Computed values

Formula & Space group & Functional & Remark & Result \\
\hline
Co2 Li2 Na4 O5 & P4$_{2}$/mnm & the RPA on the spins' coupling (on r2SCAN+U's orbitals) & - & energy of antiparallel relative to parallel spins in the random phase approximation -110 meV per magnetic atom \\
NiAl$_{2}$Cl$_{8}$ (nickel(II) tetrachloroaluminate) & C2/c & the RPA on the spins' coupling (on r2SCAN+U's orbitals) & too small to rank the orders & energy of antiparallel relative to parallel spins in the random phase approximation 0.0 meV per magnetic atom \\
Ni2Fe2O3(SeO3)2 & P321 & the RPA on the spins' coupling (on r2SCAN+U's orbitals) & - & energy of antiparallel relative to parallel spins in the random phase approximation -132 meV per magnetic atom \\
As1 La1 Mn1 Te1 & Pmmn & the RPA on the spins' coupling (on r2SCAN+U's orbitals) & - & energy of antiparallel relative to parallel spins in the random phase approximation -248 meV per magnetic atom \\
LiMn4O8 & Cm & the RPA on the spins' coupling (on r2SCAN+U's orbitals) & - & energy of antiparallel relative to parallel spins in the random phase approximation -23 meV per magnetic atom \\
MnTiO3 & R3c & the RPA on the spins' coupling (on r2SCAN+U's orbitals) & - & energy of antiparallel relative to parallel spins in the random phase approximation -19 meV per magnetic atom; exchange coupling J through a single anion (RPA) -3.2 meV \\
Al4 Mo6 O15 & R-3c & the RPA on the spins' coupling (on r2SCAN+U's orbitals) & - & energy of antiparallel relative to parallel spins in the random phase approximation -697 meV per magnetic atom \\
Cl11 Mo2 Ni2 & P-1 & the RPA on the spins' coupling (on r2SCAN+U's orbitals) & - & energy of antiparallel relative to parallel spins in the random phase approximation -76 meV per magnetic atom \\
ilmenite-type manganese metagermanate & - & the RPA on the spins' coupling (on r2SCAN+U's orbitals) & - & energy of antiparallel relative to parallel spins in the random phase approximation -38 meV per magnetic atom \\
As2 La1 Mn2 Nd1 Te2 & P3m1 & the RPA on the spins' coupling (on r2SCAN+U's orbitals) & - & energy of antiparallel relative to parallel spins in the random phase approximation -190 meV per magnetic atom \\
Cs2 Na2 O11 P2 Tc2 & R32 & the RPA on the spins' coupling (on r2SCAN+U's orbitals) & - & energy of antiparallel relative to parallel spins in the random phase approximation -441 meV per magnetic atom; exchange coupling J through a single anion (RPA) -147.2 meV \\
Al1 Cr7 O12 & R3 & the RPA on the spins' coupling (on r2SCAN+U's orbitals) & - & energy of antiparallel relative to parallel spins in the random phase approximation -49 meV per magnetic atom \\
Cr1 F7 Fe1 & I4/m & the RPA on the spins' coupling (on r2SCAN+U's orbitals) & - & energy of antiparallel relative to parallel spins in the random phase approximation -47 meV per magnetic atom \\
VOF & P-1 & the RPA on the spins' coupling (on r2SCAN+U's orbitals) & - & energy of antiparallel relative to parallel spins in the random phase approximation -60 meV per magnetic atom \\
F5 Fe3 O2 & P2$_{1}$/c & the RPA on the spins' coupling (on r2SCAN+U's orbitals) & - & energy of antiparallel relative to parallel spins in the random phase approximation -164 meV per magnetic atom \\
Cr1 F1 O4 S1 & C2/c & the RPA on the spins' coupling (on r2SCAN+U's orbitals) & - & energy of antiparallel relative to parallel spins in the random phase approximation -5 meV per magnetic atom \\
RbFeO2 & Cc & the RPA on the spins' coupling (on r2SCAN+U's orbitals) & - & energy of antiparallel relative to parallel spins in the random phase approximation -328 meV per magnetic atom \\
Mn1 O3 Tc1 & R-3 & the RPA on the spins' coupling (on r2SCAN+U's orbitals) & - & energy of antiparallel relative to parallel spins in the random phase approximation -168 meV per magnetic atom \\
Cr1 O5 P1 & Ama2 & the RPA on the spins' coupling (on r2SCAN+U's orbitals) & - & energy of antiparallel relative to parallel spins in the random phase approximation -11 meV per magnetic atom \\
F4 Fe2 O1 & P2$_{1}$/c & the RPA on the spins' coupling (on r2SCAN+U's orbitals) & - & energy of antiparallel relative to parallel spins in the random phase approximation -140 meV per magnetic atom \\
Fe2ScF9 & P-3m1 & the RPA on the spins' coupling (on r2SCAN+U's orbitals) & - & energy of antiparallel relative to parallel spins in the random phase approximation -54 meV per magnetic atom; exchange coupling J through a single anion (RPA) -18.1 meV \\
olivine-type lithium cobalt arsenate & - & the RPA on the spins' coupling (on r2SCAN+U's orbitals) & - & energy of antiparallel relative to parallel spins in the random phase approximation -10 meV per magnetic atom; exchange coupling J through a single anion (RPA) -2.4 meV \\
rhombohedral lanthanum orthochromite & - & the RPA on the spins' coupling (on r2SCAN+U's orbitals) & - & energy of antiparallel relative to parallel spins in the random phase approximation -69 meV per magnetic atom; exchange coupling J through a single anion (RPA) -11.6 meV \\
Cu2 F12 Ni2 Sr1 & Pn-3 & the RPA on the spins' coupling (on r2SCAN+U's orbitals) & - & energy of antiparallel relative to parallel spins in the random phase approximation -173 meV per magnetic atom; exchange coupling J through a single anion (RPA) -28.8 meV \\